When Cd₃F₂Br₂Cl₂ (space group No. 69) is calculated with PBE, the electron band mass is 0.30 m_0.
When SnSi₃S₈ (space group No. 5) (+5.4% shear strain between [010] and [001]) is calculated with PW91, the electron band mass is 0.63 m_0.
When Ga3AlP4 (space group Amm2) (at 1.5 GPa) is calculated with PBE+D3, the electron band mass is 0.29 m_0.
When Zn₂HfSnO₆ (zinc hafnium tin oxide) (space group No. 146) (+0.8% biaxial strain in the (10-10) plane) is calculated with PBE, the electron band mass is 0.29 m_0.
We ran PBE+U on MgCd₂Zn₃Se₆ (magnesium cadmium zinc selenide) (space group No. 157) (+2.4% uniaxial strain along [1-100]) and found that its electron band mass is 0.13 m_0.
When WMo3Te8 (space group Imm2) (+1.5% uniaxial strain along [001]) is calculated with LDA (remark: doubtful), the electron band mass is 0.58 m_0.
When an atomically thin sheet of Sb₂Se₂Te (+0.75% biaxial strain in its plane) is calculated with PBEsol, the electron band mass is 0.10 m_0.
When BaPbSn2O6 (space group P4/mmm) (-0.8% biaxial strain in the (001) plane) is calculated with PBE, the electron band mass is 0.21 m_0.
We ran mBJ on ScAgSe₂ (scandium silver selenide) (space group No. 160) and found that its electron band mass is 0.76 m_0.
When TiPtS₄ (titanium platinum sulfide) (space group No. 10) is calculated with PBE (remark: doubtful: the gap is so narrow that the bands may be inverted), the electron band mass is 0.41 m_0.
When AlGaN2 (space group Pmc21) is calculated with PBEsol, the electron band mass is 0.25 m_0.
When a sheet of Sn2Ge2Se5S3 (-2.4% biaxial strain in its plane) is calculated with PBE (remark: doubtful: the gap is so narrow that the bands may be inverted), the electron band mass is 0.38 m_0.